[transition-state theory on rev-vdW-DF2//r2SCAN+rVV10] α-quartz SiO2(10-10) with 7.6 vicinal silanols per nm², etch step (*O)3Si(OH) + H2O(g) + H2O(g) → (*O)2Si(OH)2 + *OH + H2O(g) (H2O breaking the Si-O back bond, with a second H2O as the proton's relay), 1.31 nm² cell (remark: r2SCAN+rVV10 missed its lab check on barriers; a lower path may exist; the products lie above the transition state): log10 of the rate constant of crossing the barrier in s⁻¹ (from the adsorbed state, 25 °C) = -27.7, log10 of the rate constant of crossing the barrier in s⁻¹ (from the adsorbed state, 250 °C) = -10.5, log10 of the rate constant of crossing the barrier in s⁻¹ (from the adsorbed state, 600 °C) = -1.4
[transition-state theory on ωB97M-V//r2SCAN+rVV10] (0001) surface of β-Si3N4 with 6.0 NH2 nm⁻² and 6.0 NH nm⁻², etch step (*N)2(*NH)Si(NH2) + HBr(g) → (*N)2(*NH)SiBr + NH3(g) (HBr replacing NH2), A = 1.50 nm² per surface cell (remark: r2SCAN+rVV10 missed its lab check on barriers; a higher saddle may lie on the way; the saddle covers only a later part of the step): log10 of the rate constant of crossing the barrier in s⁻¹ (from the adsorbed state, 25 °C) = -18.8, log10 of the rate constant of crossing the barrier in s⁻¹ (from the adsorbed state, 250 °C) = -5.1, log10 of the rate constant of crossing the barrier in s⁻¹ (from the adsorbed state, 600 °C) = 2.3